First-principles data

Formula & Space group & Functional & Hole effective mass mh* harmonically averaged over directions [mₑ] & VRH shear modulus G [GPa] & Isotropic Young's modulus in the Voigt–Reuss–Hill (VRH) scheme [GPa] & Voigt-Reuss-Hill Poisson ratio ν_VRH & Longitudinal wave speed cL in a polycrystal [km/s] \\
\hline
Ba₂CaB₂Te₂Se₄ & P1̄, no. 2 & r2SCAN & 1.029 & 12.21 & 31.81 & 0.303 & 3.118 \\